Calculated properties

crystal; symmetry; system; functional; remark; result
amorphous In-Zn oxide (In:Zn = 1:3); -; "O atom (of a hydroxyl; neighbours Zn at 2.01 Å (which has 4 O), In at 2.10 Å (5 O), In at 2.54 Å (6 O); H at 0.997 Å; 1.0 Å from the defect) at interstitial H (charge +1; as a hydroxyl; nearest metals Zn at 2.3 Å, Zn at 2.5 Å, In at 2.8 Å, In at 2.8 Å and In at 3.0 Å), 1 eV broadening, energy scale calibrated to ZnO's measured peak"; r2SCAN with a full core hole; "such values missed their lab check; a learned potential made the glass; includes a lasting rearrangement of the glass"; "O K-edge XANES onset energy at σ = 0.25 Mb 533.17 eV; O K-edge absorption centroid position in the 528–548 eV window 539.47 eV; oxygen K-edge absorption peak energy (1st of 2 peaks) 537.7 eV; photon energy of O K-edge absorption peak 2 of 2 541.7 eV"
initially unpassivated 4H-SiC(11-20) with 14.9 nm⁻² adsorbed S; -; surface unit cell of 1.07 nm²; r2SCAN+rVV10; a rebuilt layer, which a real surface needn't reach; number of back bonds broken in the simulation cell 15
O interstitial defect near the interface between SiO2 and the underlying Si3N4; -; 0.5 Å inside a-SiO2 from interface 2, Si coordination number 2 (q = +2) and 2 (q = -2); r2SCAN meta-GGA; "one site in one model; includes a wider rearrangement of the stack; its depth differs with its charge; the same calculation in HSE06 missed its lab check"; thermodynamic transition level ε(0/-2) relative to the valence band maximum of amorphous Si3N4 0.82 eV
alpha-aluminium oxide; R-3c; Rh on the Al site, charge +2, spin 1, about C1 symmetry, nucleus: O with 3 Al at 1.89 to 2.06 Å and 1 Rh at 1.90 Å, 1.9 Å from the atom with the most spin; r2SCAN on HSE06 geometries; -; "¹⁷O C_Q -4.49 MHz; spin density integrated over the atom's Voronoi cell 0.163 electrons"
m-hafnium dioxide; -; Fe in an interstitial position, q = +2, S = 2/2, n_def = 1×10²⁰ cm⁻³, without phonon–carrier scattering, orientational average; r2SCAN + T-matrix and Boltzmann transport; "this method missed its lab check on dopants that give free carriers; the defect's scattering is probably a little low; leaves out scattering by the defect's spin or reorientation; the host's anharmonic force constants fit less well than usual"; "lattice thermal conductivity κ_L at 200 K 16.4 W/(m·K); lattice thermal conductivity κ_L at 400 K 8.40 W/(m·K); lattice thermal conductivity κ_L at 600 K 5.85 W/(m·K)"
clean rutile TiO2(110) surface; -; reaction Ti* + iPrOH(g) → Ti(OiPr)* + H* (on O) at a top Ti atom (originally bonded to 5 O), surface unit cell of 1.15 nm²; HSE06-D3(BJ)//r2SCAN+rVV10; "not checked against measurements; sensitive to the slab's thickness"; reaction energy of the ligand uptake step -1.70 eV
a-SiO2 on a-InGaZnO4 (model 2); -; "added Cl atom (bonded to 1 Si at 2.12 Å and 1 In at 2.55 Å with an angle of 107°; 0.4 Å into the amorphous SiO2 from the interface) at an O vacancy with added Cl (charge +1; 0.4 Å into the amorphous SiO2 from the interface) in a stack"; PBEsol ΔSCF on HSE06 geometries; "atoms' shifts narrowly missed their lab check; one small model of the interface; includes a wider rearrangement of the stack"; XPS binding energy of Cl 2p3/2 from the valence-band edge of amorphous InGaZnO4, with single-line calibration to experiment 199.18 eV
Hf0.5Zr0.5O2 with the monoclinic P21/c structure and dual cation substitution by Sc (12.5%) and Mo (6.25%); -; cell and ions relaxed to zero stress, single Hf13Zr13Sc4Mo2O64 SQS cell; r2SCAN+rVV10; not checked against measurements; "bulk modulus K (VRH) 165 GPa; Hill shear modulus, G_H 93 GPa"
adsorbate-free Ru(0001); -; "C atom (bonded to 3 H and C; one of 6 alike) of intact adsorbed 2,2,6,6-tetramethyl-3,5-heptanedione (enol), surface concentration Γ = 0.63 nm⁻²"; PBEsol ΔSCF on r2SCAN+rVV10 geometries; its lab check passed, but had no case like this; C 1s BE (vs. E_F, one-point calibration to experiment) 283.93 eV
amorphous indium gallium oxide with an atomic In:Ga ratio of 2:1; -; "Ga atom (bonded to 6 O; to 5 O without the defect; 2.58 Å from the defect) at two interstitial H from a split H2 (charge 0; as one H on metal and a hydroxyl; the metals nearest to either H are In at 1.8 Å, Ga at 2.6 Å, In at 2.7 Å, In at 2.7 Å and In at 2.8 Å)"; r2SCAN meta-GGA; "not checked against measurements; a learned potential made the glass; with the core hole its sign may differ"; "initial-state ΔBE(Ga 1s) vs. the Ga mean in the defect-free film 0.35 eV; Ga 1s binding energy shift without final-state effects, relative to the same atom in the absence of the defect -0.17 eV"
HfSe2/In2S3 heterobilayer with polar α-In2Se3-type In2S3; -; cells: 1×1 on 1×1, strained to fit: polar layer, polar-layer dipole: away from HfSe2, contact side: sixfold (CN = 6); rev-vdW-DF2; "not checked against measurements; rough, as the gap is nearly or fully closed"; calculated band-gap energy 0.1 eV
diamond cubic elemental silicon; Fd-3m; Fe–Au defect pair (Fe_i–Au_Si), charge +1, spin 1, about Cs symmetry, nucleus: Au with 4 Si at 2.33 to 2.49 Å and 1 Fe at 2.59 Å, part of the defect, 2.59 Å from the atom with the most spin; r2SCAN on HSE06 geometries; may be spin-contaminated; spin density integrated over the atom's Voronoi cell -0.135 electrons
the reaction AlH3I* → AlH2I* + H* on Al-terminated D023-ZrAl3(110); -; -; harmonic transition-state theory on RPBE//rev-vdW-DF2; -; "log10 of the forward rate constant in s⁻¹ at 200 °C 12.4; log10 of the forward rate constant in s⁻¹ at 300 °C 12.6; log10 of the forward rate constant in s⁻¹ at 400 °C 12.7; common logarithm of the rate constant of the back reaction in s⁻¹ per site, at 300 °C and unit coverages 10.2"
the aqueous cleavage of the Ta-O bond of TaO(OH)2-OTaO(OH)2 (a cluster model of Ta2O5) by F⁻; -; 2 further explicit waters, etchant at 1 mol/L, a path on which the metal first binds the new group; ωB97M-V/C-PCM//B3LYP-D4; "this method missed its lab check; in ωB97M-V/SMD it lies below a neighboring minimum, so is no barrier from that side; includes the metal's uptake of water; the metal may hold too few waters; forms with a further bridge, which can be much lower, were left out"; Gibbs energy at 25 °C of the second transition state, where the tantalum–oxygen bond breaks, referenced to infinitely separated reactants -93.5 kJ/mol
gaseous SiH3(tBu); -; name: (tert-butyl)silane; G0W0@ωB97X-D3(BJ)//ωB97X-D3(BJ); not checked against measurements; "binding energy of occupied level 10, counted from the highest, with levels of like energy grouped 22.4 eV; binding energy of occupied level 11, counted from the highest, with levels of like energy grouped 25.4 eV"
O/Rh(111) with 4.0 O atoms nm⁻² adsorbed on the originally clean surface; -; surface unit cell of 0.75 nm²; r2SCAN+rVV10; r2SCAN+rVV10's magnetism here may be an artefact; "q_Rh from Bader analysis before modification, averaged over surface Rh that will bond to 1 added O -0.05 e; mean Bader charge of surface Rh bonded to 1 added O, after modification 0.23 e; mean d(Rh–Rh) of intact back bonds, pre-modification, surface Rh receiving 1 added O 2.668 Å; mean d(Rh–Rh) of intact back bonds, post-modification, surface Rh with 1 added O 2.692 Å"
Zn diffusion along the Σ3 (111)[1-10] symmetric tilt grain boundary in bcc Mo; -; -; r2SCAN meta-GGA; this method missed its lab check; "Arrhenius activation energy for diffusion along [1-10], including any point-defect formation term 1.86 eV; Arrhenius activation energy for diffusion along [11-2], including any point-defect formation term 1.86 eV; minimum activation energy over directions, referenced to bulk diffusion -2.50 eV; lowest grain-boundary diffusion activation energy relative to bulk, including the segregation energy -3.10 eV"
amorphous In-Ga-Zn oxide (In:Ga:Zn = 1:1:4); -; "Zn atom (bonded to 5 O; to 4 O without the defect; 2.94 Å from the defect) at interstitial H (charge -1; as a hydroxyl; nearest metals Zn at 2.3 Å, Zn at 2.5 Å, Zn at 2.5 Å, Zn at 2.6 Å and Ga at 2.9 Å)"; r2SCAN meta-GGA; "not checked against measurements; a learned potential made the glass; it may ionize in a larger cell; metals trap two of the electrons, and in HSE06 such forms are almost never as stable as charge +1; includes a lasting rearrangement of the glass; without the cell's charged background, about 0.2 eV higher per unit of positive charge; with the core hole its sign may differ"; "initial-state ΔBE(Zn 1s) vs. the Zn mean in the defect-free film -0.30 eV; Zn 1s binding energy shift without final-state effects, relative to the same atom in the absence of the defect -0.10 eV"
(10-10) surface of AlN with one F bonded to each surface Al and one H bonded to each surface N; -; recoil ejection of N from the surface, outward normal impulse on the nitrogen atom, bound to the surface via 4 aluminum neighbors and recessed 2.47 Å from the highest atom, 0.93 nm² simulation cell at 0 K; PBEsol on r2SCAN geometries; not checked against measurements; energy required to fully detach neutral N without re-optimisation of any atomic positions 11.81 eV
monoclinic ZrO2; P21/c; Ca on Zr's site next to Hf on Zr's site, charge -2, atom: Hf with 7 O at 2.07 to 2.23 Å, part of the defect; r2SCAN ΔSCF; "such values missed their lab check, which had only other elements; the frozen core may make Hf's shifts 10 to 20% too large"; "Hf 4f binding energy minus that of hafnium substituting for zirconium in charge state 0 -0.34 eV; initial-state term of ΔE_B(Hf 4f) (reference: Hf on the Zr site, defect charge 0) -0.33 eV; final-state relaxation contribution to the Hf 4f BE shift (reference: Hf on the Zr sublattice at charge 0) -0.01 eV"
amorphous indium zinc oxide with an atomic In:Zn ratio of 5:1; -; O atom (neighbours Zn at 1.98 Å (which has 5 O), Zn at 2.02 Å (4 O), In at 2.11 Å (6 O), In at 2.40 Å (6 O)), non-defective cell, melt-quench realization 7, spectrum broadened by 1 eV, photon energies calibrated using the experimental ZnO peak; r2SCAN with half a core hole; "such values missed their lab check; a learned potential made the glass"; "O K-edge XANES onset energy at σ = 0.25 Mb 531.43 eV; O K-edge absorption centroid position in the 528–548 eV window 538.49 eV; oxygen K-edge absorption peak energy (1st of 4 peaks) 534.5 eV; photon energy of O K-edge absorption peak 2 of 4 536.2 eV; energy of the 3rd of 4 peaks in the O K-edge XAS spectrum 539.5 eV; 4th peak energy in O K-XANES (of 4 peaks) 544.0 eV"
amorphous In-Ga-Zn oxide (In:Ga:Zn = 2:3:1); -; "Ga atom (bonded to 4 O; 3.96 Å from the defect) at an O vacancy (charge 0; the missing O was bonded to 1 In and 2 Ga; nearest metals Ga at 1.6 Å, In at 1.7 Å, Ga at 2.8 Å, Ga at 3.2 Å and Ga at 3.6 Å)"; r2SCAN meta-GGA; "not checked against measurements; a learned potential made the glass; includes a lasting rearrangement of the glass; with the core hole its sign may differ"; "initial-state ΔBE(Ga 1s) vs. the Ga mean in the defect-free film -0.36 eV; Ga 1s binding energy shift without final-state effects, relative to the same atom in the absence of the defect 0.03 eV"
free-standing 1T-SnSe2 monolayer with Sb at the Se site; -; -; r2SCAN+rVV10 + spin-orbit coupling; such values missed their lab check; "(+/-) transition level above the valence band 0.88 eV; (+/-) transition level below the conduction band 0.19 eV; absolute (+1/-1) transition level (vacuum level = 0) -5.41 eV"
ferroelectric Pca2_1 Hf0.5Zr0.5O2(001) film sandwiched between N-terminated TiN(111) electrodes under short-circuit conditions; -; 8 cation planes thick, ordered alloy, rock-salt TiN strained to fit the film, abrupt single-domain model, polarization counted from cubic fluorite, with 1 O added for each outermost cation at its top interface, polarized away from the top interface; HSE06 band edges on the r2SCAN+rVV10 line-up; "this method missed its lab check; an electrode reconstructed; sensitive to spin"; "conduction-band offset from the electrode Fermi level (P away from the interface) 4.22 eV; n-type SBH (polarization into the interface) 4.79 eV; Schottky barrier for holes Φ_Bp (P away from the contact) 1.57 eV; p-type Schottky barrier with polarisation pointing towards the interface 1.00 eV"